Computed values

HSE06 on r²SCAN+rVV10 geometries predicts that t-phase (P42/nmc) ZrO2 with La and Gd dopants on 6.25% and 6.25% of the cation sites and compensating vacancies on 3.12% of the O sublattice (stress-free, one quasi-random Zr28La2Gd2O62 cell) (remark: not checked against measurements; the polar phase is strongly distorted; 4f levels left out) has a top of the occupied states relative to that of the polar Pca2_1 phase, anion-aligned of -0.10 eV and a conduction band edge relative to that of the polar Pca21 phase, with levels aligned at the anions of 0.21 eV.

HSE06 on r²SCAN+rVV10 geometries predicts that (Al, Ta)-codoped t-ZrO2 (P42/nmc) with dopants on 12.5% and 12.5% of cation sites, respectively (stress-free, one quasi-random Zr24Al4Ta4O64 cell) (remark: not checked against measurements; the tetragonal cell is distorted, and is tetragonal only on average) has a top of the occupied states relative to that of the polar Pca2_1 phase, anion-aligned of -0.16 eV and a conduction band edge relative to that of the polar Pca21 phase, with levels aligned at the anions of 0.00 eV.

HSE06 on r²SCAN+rVV10 geometries predicts that antipolar orthorhombic (Pbca) ZrO2 doped with 6.25 cat.% Te (stress-free, one quasi-random Zr30Te2O64 cell) (remark: not checked against measurements) has a top of the occupied states relative to that of the polar Pca2_1 phase, anion-aligned of 0.03 eV and a conduction band edge relative to that of the polar Pca21 phase, with levels aligned at the anions of -0.20 eV.

HSE06 on r²SCAN+rVV10 geometries predicts that the non-polar Pbcn phase of HfO2 with 6.25% of the cations replaced by Fe and 1.56% of the O sites vacant for charge compensation (stress-free, one quasi-random Hf30Fe2O63 cell) (remark: not checked against measurements) has a top of the occupied states relative to that of the polar Pca2_1 phase, anion-aligned of 0.02 eV and a conduction band edge relative to that of the polar Pca21 phase, with levels aligned at the anions of 0.27 eV.

HSE06 on r²SCAN+rVV10 geometries gives chromium-doped ZrO2, monoclinic P21/c polymorph, 6.25% cation-site substitution, 1.56% of O sites vacant as compensation (stress-free, one quasi-random Zr30Cr2O63 cell) (remark: not checked against measurements) a top of the occupied states relative to that of the polar Pca2_1 phase, anion-aligned of 0.12 eV and a conduction band edge relative to that of the polar Pca21 phase, with levels aligned at the anions of -0.27 eV.

HSE06 on r²SCAN+rVV10 geometries predicts that (Gd, Nb) co-doped monoclinic HfO2 (P21/c) with 12.5% Gd and 12.5% Nb on the cation sites (stress-free, one quasi-random Hf24Gd4Nb4O64 cell) (remark: not checked against measurements; 4f levels left out) has a top of the occupied states relative to that of the polar Pca2_1 phase, anion-aligned of -0.01 eV and a conduction band edge relative to that of the polar Pca21 phase, with levels aligned at the anions of -0.19 eV.

HSE06 on r²SCAN+rVV10 geometries gives tetragonal (P42/nmc) ZrO2 with Ge on 6.25% of the cation sites and uncompensated vacancies on 3.12% of the O sites (stress-free, one quasi-random Zr30Ge2O62 cell) (remark: not checked against measurements) a top of the occupied states relative to that of the polar Pca2_1 phase, anion-aligned of 0.35 eV and a conduction band edge relative to that of the polar Pca21 phase, with levels aligned at the anions of 0.52 eV.

HSE06 on r²SCAN+rVV10 geometries predicts that monoclinic (P21/c) Hf0.5Zr0.5O2 with Sc on 6.25% of the cation sites, compensating vacancies on 1.56% of the O sites and uncompensated vacancies on 3.12% of the O sites (stress-free, one quasi-random Hf15Zr15Sc2O61 cell) (remark: not checked against measurements) has a top of the occupied states relative to that of the polar Pca2_1 phase, anion-aligned of 0.17 eV and a conduction band edge relative to that of the polar Pca21 phase, with levels aligned at the anions of 0.08 eV.